DFT results

| Compound | Space group | Case | Functional | Remark | Result |
|---|---|---|---|---|---|
| Cd2Cu9Ca(100) surface | P4/mbm | 4.1 Å thick film | r²SCAN | - | surface energy 1.4 J m-2 |
| TiS | P63/mmc | Fe substituting for Ti, 1 in 18 | r²SCAN | doubtful: the cells may be in different spin or electronic states, so their differences needn't come from the stated change | substitution energy 2.2 eV |
| GaLaSe2(110) surface | Cmcm | 8.2 Å thick film | PBEsol | - | work function 4.2 eV |
| CrVMoO7 | P-1 | - | r2SCAN+rVV10 | - | theoretical width of the largest electronic gap close to EF 1.829 eV; theoretical HOMO-LUMO gap 1.829 eV |
| GaAl2B2N5 | Imm2 | (010) surface, 14.3 Å film | PBEsol | - | valence band maximum below the vacuum level 4.2 eV |
| Mg3Y3CuZn2 | P-62m | - | AM05 | doubtful: it includes the strain energy of another functional's geometry | E_f -0.2 eV atom⁻¹ |
| NiZn2MgO4 | Cmmm | - | PBEsol | - | bulk modulus B 186 GPa |
| Sc6SiS5 | C2/m | - | PBEsol | - | lowest zone-center optical phonon frequency (negative if imaginary) 140.3 cm^-1 |
| Mg2Sc2Pt3 | R-3m | neutral Sc-on-Pt antisite (14-fold site), 49-atom cell, from the pure elements | r2SCAN+SOC | doubtful: it includes the strain energy of another functional's geometry | defect formation energy 1.8 eV |
| BiAuMgTe3 | P2_1/m | - | PBEsol | - | bulk modulus B 33 GPa |
| MgZrAuAg | F-43m | Nb substituting for Zr, 1 in 8 | PBEsol | - | DOS within ~0.4 eV of EF 0.451 states/eV per atom |
| CdK2P2O7 | C2/c | O-site S (site 3 of 4), substitution level 1/14 | SevenNet-l3i5+D3(BJ) (machine-learned potential) | - | substitution energy 3.0 eV |
| Hg3CdTe4 | R3m | neutral vacant Te site (site 3 of 4), 32 atoms per supercell | r²SCAN | - | average displacement of first-nearest-neighbor atoms away from the defect site -0.539 Å; max. displacement of host atoms 1.233 Å |
| FeZrSb | P6_3mc | - | r²SCAN | - | E_f -0.4 eV atom⁻¹ |
| Ag3Pt | - | (010) film, t_film ≈ 8 Å, surface ∥ parent {110}_cubic | HISS | doubtful | DOS within ~0.2 eV of EF 0.164 states/eV per atom |
| Ti2WNi | Fm-3m | neutral Ti-on-Ni antisite, 32-atom cell, from the pure elements | r²SCAN | - | defect formation energy 0.8 eV |
| InCu4Mn(10-10) surface | P6_3mc | 12.7 Å thick film | HSE12 | - | theoretical band gap 0.0 eV |
| Sr2GeTe4 | Ama2 | Te-site I (site 3 of 3), substitution level 1/16 | PBEsol | - | substitution energy -0.3 eV |
| In6P3As2Sb | P1 | As-site Te, substitution level 1/6 | SevenNet-l3i5+D3(BJ) (machine-learned potential) | - | substitution energy 0.1 eV |
| InTi4 | Immm | - | PET-MAD-S 1.6 (machine-learned potential) | - | bulk modulus B 92 GPa |
| Ga4Ba3Si2 | C2/m | neutral vacant Ga site (next to 1 Ga and 2 Si), 27-atom cell, μi = μi(pure element) | r2SCAN+SOC | doubtful: it includes the strain energy of another functional's geometry | defect formation energy 1.9 eV |
| Ag2Pt7(0001) surface | P-31m | 13.8 Å thick film | r2SCAN+SOC | - | DOS within ~0.2 eV of EF 1.069 states/eV per atom |
| Pb4Ge2TeSe5 | C2/m | - | LDA | doubtful: it includes the strain energy of another functional's geometry | mixing energy relative to Pb2GeTe3 and Pb2GeSe3 in the Immm structure 2.353 meV per atom |
| In4CuNi(101) surface | P4/mmm | 3.6 Å thick film | LDA | - | work function 4.3 eV |
| VMgO3 | Cmcm | - | HSE06 | doubtful | theoretical width of the largest electronic gap close to EF 4.044 eV |
| La6GeTe3S2(010) surface | C2/m | 12.9 Å thick film | PBEsol | - | theoretical band gap 0.0 eV |
| CrAg7 | Fm-3m | neutral Ag vacancy (next to 12 Ag), 32-atom cell | HSEsol | - | DOS within ~0.4 eV of EF 0.251 states/eV per atom; spin polarization ratio near the Fermi energy -5.36 %; total spin magnetic moment of the cell 18.8 Bohr magnetons; maximum local spin moment 4.280 Bohr magnetons |
| wurtz-stannite CdLi2GeO4 | - | Cd-site Zn, substitution level 1/4 | optPBE-vdW | - | onset of the high-absorption region (α ≥ 10/μm) 3.652 eV; optical reflectivity at a wavelength of 589 nm 10.99 %; refractive index at 589 nm 1.992; absorption index k at 589 nm 0.000; refractive index at 193 nm 1.886; absorption index k at 193 nm 0.571 |
| Ge2Si5C5Sn2 | R3m | neutral interstitial Cu atom, 42 atoms per supercell | r2SCAN+SOC | - | DOS within ~0.4 eV of EF 0.105 states/eV per atom |
| stibnite antimony trisulfide | - | Sb-site W (5-fold site), substitution level 1/16 | LDA | - | total spin magnetic moment of the cell 2.96 Bohr magnetons; maximum local spin moment 1.807 Bohr magnetons |
| Ga3NiIr4Y2 | C222 | Ga-site Al (4-fold site), substitution level 1/9 | HISS | - | DOS within ~0.4 eV of EF 0.381 states/eV per atom |
| AlIr2Ta2Sb | Fdd2 | neutral Sb self-interstitial, 24-atom cell, μi = μi(pure element) | PET-MAD-S 1.6 (machine-learned potential) | - | defect formation energy 3.0 eV |